Simulation summary

At the PBE0-D3(BJ)//ωB97X-D3(BJ) level, the electron-impact fragmentation of PF<sub>3</sub> gas into the cation PF<sub>2</sub>⁺ and the atomic anion F⁻ (remark: not checked against measurements) shows a thermodynamic threshold energy at 0 K of 11.23 eV.
According to r2SCAN-D4//ωB97X-D3(BJ), the gas-phase dissociative electron attachment e⁻ + ZnEt(iBu) → ZnEt⁻ + iBu (remark: not checked against measurements) has a thermodynamic threshold energy at 0 K of 2.01 eV.
According to PBE0-D3(BJ)//ωB97X-D3(BJ), the gas-phase ion-pair formation e⁻ + BH(NH3) → B(NH3)⁺ + H⁻ + e⁻ (remark: not checked against measurements; a ground state's spin is unsure) has a thermodynamic threshold energy at 0 K of 8.97 eV.
According to PBE0-D3(BJ)//ωB97X-D3(BJ), the gas-phase dissociative ionization e⁻ + GaMe3(NMe3) → GaMe2(NMe3) + CH3⁺ + 2 e⁻ (remark: not checked against measurements) has a thermodynamic threshold energy at 0 K of 13.23 eV.
At the ωB97M-V//ωB97X-D3(BJ) level, the gas-phase dissociative ionization e⁻ + GaMe2(NH2) → GaMe2⁺ + NH2 + 2 e⁻ (remark: not checked against measurements) shows a thermodynamic threshold energy at 0 K of 9.86 eV.
According to B2GP-PLYP-D3(BJ)//ωB97X-D3(BJ), the gas-phase dissociative electron attachment e⁻ + GaMe(hfac) → GaMe + hfac⁻ (hfac: hexafluoroacetylacetonato) (remark: not checked against measurements) has a thermodynamic threshold energy at 0 K of -0.65 eV.
At the r2SCAN-D4//ωB97X-D3(BJ) level, the gas-phase ion-pair formation e⁻ + GaH(NMe2) → GaH⁺ + NMe2⁻ + e⁻ (remark: not checked against measurements) shows a thermodynamic threshold energy at 0 K of 9.64 eV.
At the B2GP-PLYP-D3(BJ)//ωB97X-D3(BJ) level, the gas-phase dissociative electron attachment e⁻ + SiF3(dmae) → SiF3 + dmae⁻ (dmae: 2-dimethylaminoethoxo) (remark: not checked against measurements) shows a thermodynamic threshold energy at 0 K of 3.81 eV.